First-principles data

[DFT (PBEsol)] SnZn₅Y₆ (space group Immm): near-Fermi-level density of states (DOS, window half-width ≈ 0.4 eV) = 0.769 states/eV per atom, polycrystalline shear modulus in the Voigt-Reuss-Hill approximation = 36.05 GPa, VRH-averaged elastic modulus E = 91.82 GPa, Poisson's ratio (Voigt–Reuss–Hill average) = 0.274
[HSE06 hybrid DFT] CrN (space group I4/mmm), chromium-site lead (Pb_Cr), 1 in every 16 substituted: near-Fermi-level density of states (DOS, window half-width ≈ 0.4 eV) = 0.108 states/eV per atom, degree of spin polarisation around E_F = -20.22 %, total magnetic moment per cell = 2.886 μ_B, largest single-site spin moment (m_max) = 2.616 μ_B
[HSE06 hybrid DFT] Sr₂B₂S₅ (space group P1), sulfur-site phosphorus (P_S) (site 5 of 5), 1 in every 20 substituted: energy of substitution = 2.8 eV
[DFT (PBEsol)] AgLi₃Sc₄Se₈ (space group I4̄): volume per atom = 21 Å3/atom
[r2SCAN meta-GGA] Sr2CuO3 (space group Immm), Rh substituting for Sr, 1 in 10: near-Fermi-level density of states (DOS, window half-width ≈ 0.4 eV) = 0.106 states/eV per atom, total magnetic moment per cell = 0.000 μ_B, largest single-site spin moment (m_max) = 0.593 μ_B
[DFT (PBEsol)] NiIn5 (space group I4/mcm), Pb substituting for In (10-fold site), 1 in 20: energy of substitution = 0.5 eV
[r2SCAN meta-GGA] MnSnAgTe₃ (space group P2₁/m): near-Fermi-level density of states (DOS, window half-width ≈ 0.4 eV) = 0.315 states/eV per atom, degree of spin polarisation around E_F = 66.05 %, largest single-site spin moment (m_max) = 4.021 μ_B
[DFT (PBEsol)] In₃CuPt₂La₃ (space group P6̄2m), (101̄0) facet, 6.7 Å thick film (remark: doubtful): near-Fermi-level density of states (DOS, window half-width ≈ 0.2 eV) = 0.668 states/eV per atom